DFT results

* C at a (11-21)[1-100] STGB in hcp Ru, interstitial, 4.77 solute atoms per nm²: r2SCAN + Landauer transport (remark: this method missed its lab check on pure metals' clean boundaries) added area-specific resistance vs. the undoped boundary 0.25 fΩ m², RA product 0.645 fΩ m², average probability of electron reflection 50.4 %, Landauer conductance divided by cross-sectional area 0.7803 ×10¹⁵ S/m²
* H at the symmetric Σ9 (221)[1-10] tilt GB in Cu (fcc), interstitial, 5.21 solute atoms per nm²: LAK + Landauer transport (remark: the same calculation in r2SCAN missed its lab check on pure metals' clean boundaries) added area-specific resistance vs. the undoped boundary 0.149 fΩ m², RA product 0.402 fΩ m², average probability of electron reflection 31.4 %, Landauer conductance divided by cross-sectional area 0.7804 ×10¹⁵ S/m²
* symmetric [1-10] tilt boundary Σ19 (116) with S solute in its core in body-centred cubic Mo, interstitial, 1.63 solute atoms per nm²: PBEsol + Landauer transport (remark: the same calculation in r2SCAN missed its lab check on pure metals' clean boundaries; may not be converged) added area-specific resistance vs. the undoped boundary 0.061 fΩ m², RA product 0.881 fΩ m², average probability of electron reflection 52.8 %, Landauer conductance divided by cross-sectional area 0.5997 ×10¹⁵ S/m²
* titanium on the Al sublattice at the Σ3 (111)[1-10] symmetric tilt grain boundary in NiAl with the CsCl structure, 7.04 solute atoms per nm²: LAK + Landauer transport (remark: the same calculation in r2SCAN missed its lab check on pure metals' clean boundaries; may not be converged) added area-specific resistance vs. the undoped boundary 0.567 fΩ m², RA product 1.28 fΩ m², average probability of electron reflection 58.1 %, Landauer conductance divided by cross-sectional area 0.4522 ×10¹⁵ S/m²
* Ti substituting for Cu at the (211) twin boundary in θ-CuAl2, 2.71 solute atoms per nm²: LAK + Landauer transport (remark: the same calculation in r2SCAN missed its lab check on pure metals' clean boundaries; may include another fault beside the boundary; a lower, rearranged form isn't counted; the solute changed the boundary's structure; may not be converged) added area-specific resistance vs. the undoped boundary 0.209 fΩ m², RA product 1.16 fΩ m², average probability of electron reflection 51.9 %, Landauer conductance divided by cross-sectional area 0.4487 ×10¹⁵ S/m²